DFT results

Calculations on orthorhombic BiGa2SbO8(010) surface (Cmmm) (10.0 Å slab) with N12 yield an E_vac − E_CBM of 6.95 eV.
With r²SCAN+SOC, we obtain for a neutral zinc interstitial (Zn_i) in tetragonal ZnSrBa2 (P4/mmm) (supercell of 32 atoms) a DOS within ~0.4 eV of EF of 1.031 states/eV per atom.
With CAM-B3LYP, we obtain for hexagonal Mo3CsS3 (P6_3/m) (remark: doubtful: the run may have ended in a false, metastable or unconverged electronic or spin state) a calculated max. energy gap near EF of 2.309 eV and a calculated HOMO-LUMO gap of 2.309 eV.
Calculations on tetragonal AuPt2Hf(110) surface (P4/mmm) (4.9 Å slab) with hybrid DFT (HSE06) yield a calculated energy gap of 0.00 eV.
With mBEEF, we obtain for Sc substituting for Y in LaY2Ni4Zn2 (C2/m) (1 in 8) a DOS within ~0.4 eV of EF of 0.657 states/eV per atom.
Calculations on a neutral strontium interstitial (Sr_i) in tetragonal Al7AuSr2 (P4mm) (relative to the pure elements, supercell of 40 atoms) with DFT (r2SCAN) yield a formation energy E_f of 3.67 eV.
Calculations on monoclinic Hg6Cd9Te2Se13 (Cm) (distant pair) with SevenNet-l3i5 (machine-learned potential) yield a defect–defect interaction energy (negative if attractive) of -0.095 eV.
With hybrid DFT (HSE06), we obtain for rhombohedral Bi2YLa(11-20) surface (R-3m) (11.3 Å slab) a DOS within ~0.2 eV of EF of 0.234 states/eV per atom.
Calculations on 1T-PdS2 with HSE03 yield a DOS within ~0.4 eV of EF of 0.234 states/eV per atom.
Calculations on neutral antisite boron on the nickel sublattice (B_Ni) in tetragonal NiCr2B2 (P4/mbm) (supercell of 40 atoms) with DFT (PBEsol) yield a DOS within ~0.4 eV of EF of 0.718 states/eV per atom.
With DFT (r2SCAN), we obtain for tetragonal Nb5S2 (I4/mmm) a cell volume per atom of 17.5 Å³/atom.
Calculations on In substituting for Pd (6-fold site) in La6Pd13Zn4 (Im-3m) (1 in 26) with MACE-MPA-0 (machine-learned potential) yield a substitution energy E_sub of 1.91 eV.